Computed values

| Formula | Symmetry | Case | Theory | Remark | Result |
|---|---|---|---|---|---|
| hexagonal lanthanum sesquioxide | P-3m1, no. 164 | nearest-neighbor Ge(La)–N(O) pair, charge 0, on the O site with 4 La at 2.37 to 2.45 Å | DFT (r2SCAN) | - | net atomic charge from Bader analysis for one La atom 3.8 Å from the center of the defect 2.11 e; avg. Bader charge (2 La sites, 3.9 Å from defect center) 2.09 e; net atomic charge from Bader analysis for one O atom 4.1 Å from the center of the defect -1.44 e; net atomic charge from Bader analysis for one O atom 4.3 Å from the center of the defect -1.40 e; avg. Bader charge (2 La sites, 5.6 Å from defect center) 2.09 e |
| tetragonal P42/nmc HfO2 with La and P substituting 3.12% and 3.12% of the cations, respectively | - | stress-free, one quasi-random Hf30LaPO64 cell | hybrid DFT (HSE06) | not checked against measurements; the tetragonal cell is distorted, and is tetragonal only on average | mean electronic dielectric constant 4.37 |
| wurtzite AlN with B on 4.17% of the cation sites and Lu on 4.17% of the cation sites | - | stress-free, one quasi-random Al44B2Lu2N48 cell, uniform polarization reversal through the layered hexagonal structure | DFT (PBEsol) | not checked against measurements | energy barrier for polarization reversal 218.7 meV per formula unit; energy of the polarization-reversed state with respect to the starting state, for a fixed dopant arrangement -1.6 meV per formula unit; Ps along c (ΔP/2) 133.5 μC/cm² |
| amorphous InGaZnO_x (In/Ga/Zn molar ratio 2/1/1) | - | O atom (bonded to 1 In, 2 Ga and 1 Zn; 3.08 Å from the defect) at interstitial H (charge +1; as a hydroxyl; nearest metals Ga at 2.3 Å, In at 2.6 Å, In at 2.8 Å, Ga at 3.1 Å and In at 3.2 Å) | DFT (r2SCAN) | such values missed their lab check; a learned potential made the glass; includes a lasting rearrangement of the glass | ¹⁷O QCC (C_Q) -3.10 MHz; η (EFG) 0.72 |
| CF2 adsorbed on silicon (100)-(2×1) terminated with one Br per dimer atom | - | coverage 0.85 per nm², reacted: its C on 2 Si, inserted into a surface bond, and in the surface 1 Si-Si bond opened | r2SCAN+rVV10 | not checked against measurements; other products may be lower | reactive adsorption energy from the gas (negative if exothermic) -1.76 eV |
| adatom of Cl on free-standing monolayer ZrNCl (β) | - | - | r2SCAN+rVV10 | such values missed their lab check | (0/-) defect level above the top of the valence band 1.89 eV; (0/-) defect level below the bottom of the conduction band 0.30 eV; ε(0/-1) − E_vac -5.06 eV |
| cubic Zn4SeS3 | P-43m, no. 215 | Sn(S) defect, an ordered alloy | hybrid DFT (HSE06) | - | zero-phonon transition energy for electron capture by the q = +1 defect 1.71 eV; lattice reorganization energy λ (e⁻ capture, initial q = +1) 0.55 eV; average phonon energy ⟨ħω⟩ for electron trapping at a defect of charge +1 21 meV; Huang–Rhys factor (lower bound) for electron capture in the +1 charge state 26.5; classical electron capture barrier ΔEb (initial charge +1) 0.60 eV; PL peak position for radiative electron capture by the +1 charge state 1.16 eV |
| Si30C10O55H30 model of organosilicate glass (SiCOH) with a methyl-to-silicon ratio of 1:3 | - | reaction Si-O + CH3OH → Si-OCH3 + H-O of one molecule with one Si-O bond, at one 1.62 Å bond picked as typical, with the attacked Si bonded to 4 O, and the leaving O to 2 Si at an angle of 136° to the bond, in the product | r2SCAN+rVV10 | the glass is a bond-switching model | net Bader charge of the silicon atom under attack 3.25 e; QTAIM charge of the leaving O atom -1.52 e; Bader effective charge of the O atom originating from the molecule -1.40 e; net Bader charge on the transferring H 0.69 e |
| tetragonal Ti2CN | I4_1/amd, no. 141 | Ti-vacancy-assisted migration of Ti-site Hf, an ordered alloy | PBEsol on r2SCAN geometries | not checked against measurements; activation energies built on it missed their lab check | energy barrier for migration parallel to [100] 4.79 eV; upper bound on the barrier to 3D long-range migration, Em 5.34 eV; energy of the highest solute–vacancy exchange transition state above the lowest-energy solute–vacancy pair 4.50 eV |
| SiO2(101) (α-cristobalite, 4.9 single silanols/nm²) | - | band of the symmetric Si-C stretch of CH3 bonded to Si (mixed with the symmetric Si-O stretch of O bonded to two Si; motion of the slab's own bonds; one mode per cell) at the reacting site after the step O-H* + SiMe3(NC4H8) → O-SiMe2(NC4H8)* + CH4, 1.6 nm² cell | DFT (PBEsol) | such values missed their lab check in r2SCAN+rVV10; the product may have lower forms; less sure, as it couples to atoms that were held | harmonic normal-mode frequency 619 cm-1 |
| Ru(0001), with a quarter layer of O in hcp hollows (2×2) | - | surface Ru atom (bonded to 9 Ru, and to 2 C of the adsorbate; 1.0 Å below the adsorbate-free surface's top heavy atom) beside intact adsorbed Pt(MeCp)Me3, coverage 0.99 per nm² | r2SCAN+rVV10 | partly dissociated, with a bond stretched by over 18% | d_min(Ru–Ru) 2.64 angstrom; max. Ru-Ru bond distance 2.73 angstrom; shortest Ru–C bond length to the adsorbate 2.32 angstrom; largest Ru(surface)–C(adsorbate) bond distance 2.47 angstrom |
| clean Al(111) surface | - | surface Al atom (bonded to 8 Al, and to W of the adsorbate; 0.1 Å below the adsorbate-free surface's top heavy atom) beside the adsorbed product of the step WCl4* → WCl3* + Cl* (earlier: WCl5 dissociates at its bond to Cl), coverage 0.91 per nm² | PBEsol ΔSCF on r2SCAN+rVV10 geometries | its lab check passed, but had no case like this; the product may have lower forms | Al 2p3/2 binding energy (referenced to the Fermi level, calibrated to one measured line) 72.33 eV; Al 2p3/2 core-level shift with respect to the substrate line -0.31 eV |